Simulation summary

We ran PET-OMAD-S (machine-learned potential) on ZrHf5Mg3 (space group Cm) and found that its enthalpy of formation is 0.07 eV/atom.
When rhombohedral Al4C3 (+2% biaxial strain parallel to (10-10), zero out-of-plane strain) is calculated with DFT (r2SCAN), the average nearest-neighbor distance ⟨dNN⟩ is 1.984 Å, the shortest Al nearest-neighbour distance is 1.945 Å and the maximum distance from Al to its first-shell neighbors is 2.207 Å.
When RbMgAgTe2 (space group I-4m2) (+1% uniaxial strain along [001]) is calculated with PET-OMat-S (machine-learned potential), the energy relative to the unstrained structure is 0.256 meV per atom and the uniaxial stress σ (positive in tension) is 0.247 GPa.
We ran hybrid DFT (HSE06) on In3GaP3Sb (space group R3m) and found that its theoretical energy gap is 0.74 eV.
When ordered AlP0.8Sb0.2 (space group Imm2) is calculated with r²SCANh, the theoretical energy gap is 1.30 eV.
When FeVNb (space group Imma) (+2.4% biaxial strain parallel to (010), zero out-of-plane strain) is calculated with DFT (r2SCAN) (remark: doubtful), the density of states N(E) averaged over approximately EF ± 0.2 eV is 0.856 states/eV per atom, the spin polarisation near the Fermi level is 27.13 %, the max. atomic spin moment ms is 2.177 μB, the energy relative to the unstrained structure is -60.58 meV per atom and the average of the two in-plane principal stresses (tension taken as positive) is -0.074 GPa.
When ordered MgSe0.2S0.4Te0.4 (space group Imm2) is calculated with DFT (r2SCAN), the ρ is 3.151 g/cm³, the average nearest-neighbor distance ⟨dNN⟩ is 2.540 Å, the a is 4.271 Å, the lattice parameter b is 21.55 Å, the c-axis length is 5.955 Å and the average bond length from Se to its 4 closest atoms is 2.588 Å.
We ran DFT (PBEsol) on Co3NiGeSi3 (space group R3) (remark: without LO-TO splitting) and found that its highest optical phonon frequency at Γ is 421 cm-1.
We ran hybrid DFT (HSE06) on CaAg2SiSe4 (space group I-42m) and found that its theoretical energy gap is 0.62 eV.
We ran DFT (r2SCAN) on SnCdSr (space group P6_3mc) (remark: without LO-TO splitting) and found that its highest optical phonon frequency at Γ is 147 cm-1.
We ran HISS on AlAgSTe (space group I2_12_12_1) (cell parameters taken from AgGaSTe) and found that its theoretical Eg^dir is 2.495 eV.
We ran AM05 on MoNb5 (space group P4/mmm) and found that its theoretical energy gap is 0.00 eV.
When C2H3HgClN (space group P21/m) is calculated with PET-OMAD-S (machine-learned potential) (remark: doubtful: it includes the strain energy of another functional's geometry), the enthalpy of formation is 0.05 eV/atom.
We ran SCAN on PtRh2ScB (space group P4/mmm) and found that its enthalpy of formation is -0.92 eV/atom.
We ran DFT (PBEsol) on CaGe4O9 (space group C2) (-0.5% biaxial strain in the (010) plane) and found that its energy relative to the unstrained structure is 0.396 meV per atom and its average of the two in-plane principal stresses (tension taken as positive) is -1.049 GPa.
We ran DFT (r2SCAN) on VMnGa (space group I4mm) (on the lattice of VMnAl) (remark: without LO-TO splitting) and found that its highest optical phonon frequency at Γ is 355 cm-1.
We ran PET-OMat-S (machine-learned potential) on Ti10CdIn (space group C2/m) and found that its compression modulus is 95 GPa.
We ran r²SCAN+rVV10 on CoPt8 (space group I4/mmm) and found that its magnetization M is 0.45 μB/atom.
When SnHgLi2SSe3 (space group Cm) is calculated with DFT (PBEsol), the compression modulus is 36 GPa.
When PtTe3 (space group P4/mmm) is calculated with PET-OMAD-S (machine-learned potential), the compression modulus is 88 GPa.
We ran TM on ordered HfPtZn0.5Hg0.5 (space group C2/m) ((001) biaxial strain, ε = +1.6%) and found that its cell volume per atom is 17.9 Å³/atom.
We ran DFT (PBEsol) on ordered PbSn0.5Ge0.5As2 (space group I-4) (remark: doubtful: it relaxed to a cell whose proportions differ from the given one's by over 8%) and found that its enthalpy of formation is 0.12 eV/atom.
When Cs2Y2MgZnSe6 (space group Amm2) is calculated with vdW-DF3-opt2, the hole effective mass mh* harmonically averaged over directions is 0.512 m₀ and the enthalpy of mixing ΔH_mix from the Cmcm end members CsYZnSe3 and CsYMgSe3 is 0.657 meV per atom.
When MgCsRbBrCl3 (space group I4mm) ((001) biaxial strain, ε = +2%) is calculated with hybrid DFT (HSE06), the theoretical Eg^dir is 5.755 eV, the energy relative to the unstrained structure is 3.067 meV per atom and the average of the two in-plane principal stresses (tension taken as positive) is 0.725 GPa.
We ran PET-MAD-S 1.6 (machine-learned potential) on BeCdSSe (space group Pmc21) and found that its compression modulus is 68 GPa.
We ran DFT (PBEsol) on SrThBr6 (space group R-3) and found that its enthalpy of formation is -2.00 eV/atom.
We ran DFT (r2SCAN) on Ba2CoO3 (space group Immm) and found that its a is 3.863 Å, its lattice parameter b is 4.023 Å, its ρ is 6.281 g/cm³, its average nearest-neighbor distance ⟨dNN⟩ is 2.169 Å and its average bond length from Co to its 4 closest atoms is 1.944 Å.
When Sc2RuAg2 (space group I4/mmm) is calculated with PET-OMat-S (machine-learned potential), the wavenumber of the lowest-lying optical phonon at the Brillouin zone centre (negative if imaginary) is 102.7 cm-1.
We ran DFT (PBEsol) on rock-salt TiC (space group Fm-3m) (-1% uniaxial strain along [111]) and found that its density of states N(E) averaged over approximately EF ± 0.2 eV is 0.149 states/eV per atom, its energy relative to the unstrained structure is 1.221 meV per atom and its uniaxial stress σ (positive in tension) is -4.083 GPa.
We ran hybrid DFT (HSE06) on AuRuMo (space group I4mm) and found that its density of states N(E) averaged over approximately EF ± 0.2 eV is 0.710 states/eV per atom and its mean Fermi velocity ⟨vF⟩ is 3.224 10⁵ m/s.
We ran r²SCAN+SOC on AlYGe (space group P2_1/m) and found that its density of states N(E) averaged over approximately EF ± 0.4 eV is 0.278 states/eV per atom.
When GaCu4Sc (space group Cmmm) is calculated with vdW-DF2, the density of states N(E) averaged over approximately EF ± 0.2 eV is 0.504 states/eV per atom.